Calculated properties

According to HSE06 hybrid DFT, a (100) slab of tetragonal BaRuIrAs₂ (barium ruthenium iridium arsenide) (space group I4̄m2) (4.1 Å slab) (remark: doubtful: it includes the strain energy of another functional's geometry) has a surface energy of 1.2 J/m².

At the r2SCAN meta-GGA level, the (001) surface of Hf2CN (space group I41/amd) (9.1 Å film) shows a surface energy of 1.7 J/m².

According to PET-MAD-S 1.6 (machine-learned potential), a (001) slab of monoclinic hafnium(IV) nitride (Hf₃N₄) (space group C2/m) (10.8 Å slab) has a surface energy of 1.6 J/m².

According to r2SCAN meta-GGA, the tetragonal Ga₂InAs₂Sb(100) surface (space group I4̄m2) (6.3 Å slab) has a surface energy of 0.6 J/m².

At the PET-OMat-S (machine-learned potential) level, the (010) surface of PtNi3Si4 (space group P21/m) (8.5 Å film) shows a surface energy of 1.6 J/m².

At the r2SCAN meta-GGA level, a (110) slab of orthorhombic molybdenum diarsenide (MoAs₂) (space group Cmc2₁) (9.3 Å slab) shows a surface energy of 1.6 J/m².

At the DFT (PBEsol) level, a (010) slab of orthorhombic MgCd₂Zn₂S₅ (magnesium cadmium zinc sulfide) (space group Imm2) (7.9 Å slab) shows a surface energy of 0.5 J/m².

At the HSE06 hybrid DFT level, the (10-10) surface of Mg2Ag3In (space group P-3m1) (8.1 Å film) (remark: doubtful: it includes the strain energy of another functional's geometry) shows a surface energy of 0.8 J/m².

At the DFT (PBEsol) level, the trigonal FeRbO₆I(112̄0) surface (space group P312) (7.5 Å slab) shows a surface energy of 0.7 J/m².

At the r2SCAN+D3(BJ) level, a (112̄0) slab of trigonal BaIrAlO₆ (barium iridium aluminum oxide) (space group P312) (5.1 Å slab) shows a surface energy of 0.7 J/m².

At the HSE06 hybrid DFT level, the (100) surface of TaRhNiZn (space group I-4m2) (5.8 Å film) (remark: doubtful: it includes the strain energy of another functional's geometry) shows a surface energy of 2.4 J/m².

According to r2SCAN meta-GGA, a (110) slab of tetragonal Y₂CoAg intermetallic (space group P4/mmm) (7.1 Å slab) (remark: doubtful: it includes the strain energy of another functional's geometry) has a surface energy of 1.2 J/m².

According to r2SCAN+rVV10, a (001) slab of cubic cadmium hexafluorozirconate (CdZrF₆) (space group Fm3̄m) (16.9 Å slab) has a surface energy of 0.4 J/m².

At the r2SCAN meta-GGA level, a (010) slab of monoclinic Ir₂Sn₃ intermetallic (space group C2/c) (9.0 Å slab) shows a surface energy of 1.1 J/m².

According to DFT (PBEsol), a (100) slab of orthorhombic BaDy₂NiO₅ (barium dysprosium nickel oxide) (space group Immm) (7.5 Å slab) has a surface energy of 1.2 J/m².

According to PET-OMat-S (machine-learned potential), a (101̄0) slab of rhombohedral Sc₄Ag₂InAl intermetallic (space group R3̄m) (5.6 Å slab) has a surface energy of 1.2 J/m².